{"formula": "amorphous oxide of In and Ga in the atomic ratio 1:5", "case": "In atom (bonded to 5 O at 2.08 to 2.16 Å), pristine structure from quench run 6", "xc": "r2SCAN with semicore states", "remark": "such values missed their lab check, which had only other elements; a learned potential made the glass", "¹¹⁵In C_Q [MHz]": 314}